DFT results

Task: estimate the r²SCAN+DMFT at 600 K with a fixed double counting result for Ba2Nb5V3O12 (Cmmm) (double counting: fixed, kelvin: 600).
Answer: magnetic-ion share of the DMFT DOS at the gap edge where that share is smaller (0 if gapless or if a wide band sets the gap) 0.00 %

Task: estimate the r²SCAN+DMFT at 600 K result for the magnesium vanadium oxide Mg2VO3 (No. 71) (double counting: following, kelvin: 600).
Answer: magnetic-ion share of the DMFT DOS at the gap edge where that share is smaller (0 if gapless or if a wide band sets the gap) 90 %